1. YRuSi<sub>3</sub> (I4mm): r²SCAN crystallographic density D<sub>x</sub> 5.38 g/cm3, signed distance to the hull of all other phases (positive above) 34 meV atom⁻¹, E<sub>coh</sub> per atom 5.58 eV/atom, total DOS at the Fermi energy 0.36 per eV per atom
2. Cs<sub>2</sub>Nb<sub>2</sub>Se<sub>5</sub>S (P2<sub>1</sub>): r²SCAN+rVV10 crystallographic density D<sub>x</sub> 4.89 g/cm3, E<sub>coh</sub> per atom 4.37 eV/atom
3. Zr<sub>3</sub>P<sub>2</sub>Te<sub>2</sub> (R-3m): r²SCAN+rVV10 transport spin polarization (negative if minority spins dominate) 0.0 %, root-mean-square band velocity at E<sub>F</sub> 4.91 10⁵ m/s, lowest plasma frequency ω<sub>p</sub> along any direction 0.49 eV, ρλ product 25.9 10⁻¹⁶ Ω m², ρλ along the best axis 17.5 10⁻¹⁶ Ω m², ρ<sub>0λ</sub> along the worst transport axis 597.5 10⁻¹⁶ Ω m²
4. Pb(OH)I (lead hydroxyiodide) (Pnma): r²SCAN+rVV10 electron DOS mass 1.32 mₑ, effective electron mass m<sub>n</sub>* in the direction of lowest mass 0.36 mₑ, electron effective mass in the heaviest direction 2.85 mₑ, interband spacing to the next-higher band at the electron band edge 0.52 eV, valence-band DOS effective mass 3.27 mₑ, hole effective mass in the lightest direction 1.01 mₑ
5. CuAlTe2 (I-42d): r²SCAN, of the electrons alone refractive index 2.930, linear birefringence 0.005 [observed: refractive index = 3.3 (chalcopyrite)]
6. AuAlGeSe<sub>4</sub> (Pc): r²SCAN crystallographic density D<sub>x</sub> 5.59 g/cm3, signed distance to the hull of all other phases (positive above) 60 meV atom⁻¹, E<sub>coh</sub> per atom 3.47 eV/atom
7. YThP2 (I41/amd): r²SCAN electrical resistivity at 300 K 13.9 uOhm cm
8. AlPaTiO6 (P312): r²SCAN crystallographic density D<sub>x</sub> 6.54 g/cm3, signed distance to the hull of all other phases (positive above) 14 meV atom⁻¹, E<sub>coh</sub> per atom 7.03 eV/atom
9. SrHCl (strontium hydride chloride) (P4/nmm): r²SCAN crystallographic density D<sub>x</sub> 3.51 g/cm3, signed distance to the hull of all other phases (positive above) -49 meV atom⁻¹, E<sub>coh</sub> per atom 3.63 eV/atom [observed: density = 3.52 g/cm³ (PbFCl type)]
10. HoHg (Pm-3m): a learned potential, quasi-harmonic to first order, on a structure that the potential relaxed and DFT didn't α<sub>c</sub> (300 K, MLIP) 12.1 10⁻⁶/K
11. InTiO(PO<sub>4</sub>) (Pna2<sub>1</sub>): r²SCAN+rVV10 formation energy -2.55 eV/atom
12. MgZnGa<sub>6</sub> (Fm-3m): isotropic Eliashberg theory in PBEsol T<sub>c</sub> (isotropic Migdal–Eliashberg) 4.6 K
13. TlPO<sub>3</sub> (thallium metaphosphate) (P-42<sub>1</sub>c): HSE calculated band-gap energy 4.49 eV
14. Cr(SH)S (R3m): r²SCAN+rVV10 electron DOS mass 2.80 mₑ, effective electron mass m<sub>n</sub>* in the direction of lowest mass 1.05 mₑ, electron effective mass in the heaviest direction 1.09 mₑ, interband spacing to the next-higher band at the electron band edge 0.90 eV, valence-band DOS effective mass 11.48 mₑ, hole effective mass in the lightest direction 2.93 mₑ
15. Ca<sub>6</sub>La<sub>6</sub>O<sub>3</sub>(BO<sub>3</sub>)<sub>8</sub> (P-62m): r²SCAN volume 12.3 Å³/atom
16. BaSn(BO<sub>3</sub>)<sub>2</sub> (P312): r²SCAN volume 13.0 Å³/atom